NiRhCaSi<sub>2</sub> (I-4m2) (uniaxial strain ε = -1.2% along [110]) was studied in PBEsol, where its N(E) within ~0.2 eV of E<sub>F</sub> equals 0.549 states/eV per atom, its E<sub>strain</sub> equals 1.145 meV per atom and its uniaxial tensile stress (negative in compression) equals -1.926 GPa.